crystal  space group  system  measured  theory  remark  m$_{e}$* [m_e]
Sc3Ge2N3O4  I-4m2  on the lattice of Sc3Si2N3O4  -  DFT (r2SCAN)  -  0.77
TiO2-II  Pbcn  -  TiO2 (anatase, I41/amd): electron mass = 1 m_e (approximate)  DFT (LDA)  doubtful  1.93
Mg$_{6}$SeTe$_{5}$  P3m1, no. 156  -  -  DFT-PBEsol  -  0.21
CdZnTe2  P-4m2  -  -  DFT (r2SCAN)  -  0.10
YSc$_{2}$AlN$_{4}$  I4/mmm, no. 139  -  -  DFT-PBE  -  0.26
GePSe$_{3}$  C2/m, no. 12  -  -  DFT-PBE  -  0.20
Sr2HfTiO6  Amm2  -  -  DFT-PBE  doubtful  2.24
ScBaPI$_{2}$  P$\bar{6}$m2, no. 187  6 GPa  -  DFT-PBE  -  0.95
K$_{2}$Sn$_{2}$Si$_{2}$O$_{7}$  P$\bar{3}$m1, no. 164  -  -  DFT-PBE  -  0.55
Ba$_{2}$Bi$_{2}$O$_{5}$  P2$_{1}$/c, no. 14  -  -  WC  -  0.65
SiGeP$_{2}$O  P2$_{1}$, no. 4  +1.5% isotropic strain within the (010) plane  -  LAK  -  0.46
Ta2O5  Cmmm  +1% biaxial strain in the (001) plane, other dimensions held  -  rev-vdW-DF2  doubtful  0.41